wurtz-stannite Cu₂HgSiS₄, point defect Pt_Hg, 1 out of 4
functional: r2SCAN meta-GGA
lattice constant a: 7.593 Å
lattice constant b: 6.340 Å
lattice constant c: 6.263 Å
mean distance from the doped site to its 4 nearest neighbours: 2.410 Å
change in volume per atom: -1.961 %

ZrAuAl₂ in P4/mmm, No. 123, neutral point defect V_Al, 32-atom cell, chemical potentials of the pure elements
functional: HSE06 hybrid DFT
remark: doubtful: it includes the strain energy of another functional's geometry
formation energy: 2.22 eV

GeO in Pca21
functional: r²SCAN+rVV10
formation energy: -1.30 eV per atom
measured: GeO (phase not stated): formation enthalpy -261.9 kJ/mol (298.15 K, brown form)

TaW₂CrN₄ in P1, No. 1, neutral point defect V_W (site 1 of 2), 32 atoms/cell
functional: DFT (PBEsol)
mean outward shift of the defect site's first shell of neighbours: 0.097 Å
largest shift of a host atom: 0.295 Å